First-principles data

formula & system & method & remark & result \\
\hline
an antiparallel bilayer of MgCl2 on PtS2 in AbC AcB stacking & sites lettered from the bottom, anions in capitals, strained to a common lattice & optB86b-vdW & not checked against measurements & valence band maximum relative to the vacuum above -6.296 eV; conduction band minimum relative to the vacuum above -4.563 eV \\
AbbA BcA-stacked SnSSe/GaSe heterobilayer with SnSSe on top (Se-Sn-S from the bottom) & sites lettered from the bottom, anions in capitals, strained to a common lattice & LDA & not checked against measurements & valence band maximum relative to the vacuum above -6.223 eV; conduction band minimum relative to the vacuum above -5.598 eV \\
bilayer of boron phosphide on MoSSe (Se-Mo-S from the bottom) in AbA Cb stacking & sites lettered from the bottom, anions in capitals, strained to a common lattice & rev-vdW-DF2 & not checked against measurements & valence band maximum relative to the vacuum above -5.385 eV; conduction band minimum relative to the vacuum above -4.421 eV \\
parallel bilayer of Sb2Te3 in AbCaB AbCaB stacking & sites lettered from the bottom, anions in capitals & HSE06 on r2SCAN+rVV10 geometries & not checked against measurements & valence band maximum relative to the vacuum above (at 0.08 of the way from Γ to K) -4.997 eV; share of the valence band maximum on layer 1 from the bottom 50 %; share of the valence band maximum on layer 2 from the bottom 50 %; conduction band minimum relative to the vacuum above (at Γ) -4.179 eV; share of the conduction band minimum on layer 1 from the bottom 50 %; share of the conduction band minimum on layer 2 from the bottom 50 % \\